Computed values

[r2SCAN on r2SCAN+rVV10 geometries] p(2×2) asymmetric-dimer reconstruction of clean Si(100), surface Si atom (bonded to 3 Si, and to S of the adsorbate; 0.2 Å below the adsorbate-free surface's top heavy atom) beside reacted MeSH (split into CH3S (on Si) and H (on Si)), adsorbed at a surface density of 0.85 × 10¹⁴ per cm² (remark: other products may be lower): ground-state Bader charge of Si = 0.75 e, final-state Bader charge of Si, including the core-hole charge = -0.73 e
[r2SCAN on r2SCAN+rVV10 geometries] a-SiO2 (4.1 OH/nm²), surface Si atom (bonded to H and 3 O; 3.5 Å below the adsorbate-free surface's top heavy atom) beside reacted BH3 (split into BH2 (on O) and H (on Si)), adsorbed at a surface density of 0.69 × 10¹⁴ per cm² (remark: one small patch, and a learned potential made the glass; the surface is metastable, as it has a lower form; other products may be lower): ground-state Bader charge of Si = 3.10 e, final-state Bader charge of Si, including the core-hole charge = 3.06 e